Crystal, Space group, Method, Result
CaZnGa, #194, DFT (r2SCAN), nearest-neighbour Zn–Ga distance 2.58 Å; nearest-neighbour Ca–Ga distance 3.12 Å; nearest-neighbour Ca–Zn distance 3.15 Å
CuS2F, #20, r2SCAN+rVV10, unscreened free-carrier plasma energy ħω_p 2.08 eV; lowest of the three principal unscreened plasma energies 1.61 eV; lowest plasmon energy ħω_pl 18.86 eV; fraction of incident sunlight absorbed by an opaque specimen 50 %; light transmittance τ_v of a 10 nm layer 34 %; width of the hyperbolic region 0.00 eV